Calculated properties

Compound  Symmetry  Functional  Result
Cr1 Mg1 O7 P2  P$\bar{1}$, no. 2  r2SCAN+U  elastic constant (C11) 213 GPa; elastic constant (C12) 43.6 GPa; elastic constant (C13) 31.7 GPa; elastic constant (C22) 245 GPa; elastic constant (C23) 18.1 GPa; elastic constant (C33) 90.9 GPa
Lu2 O4  C2/m, no. 12  DFT (r2SCAN)  elastic constant (C44) 93.8 GPa; elastic constant (C55) 109 GPa; elastic constant (C66) 76.1 GPa; elastic constant (C15) -43.3 GPa; elastic constant (C25) 16.0 GPa; elastic constant (C35) 6.7 GPa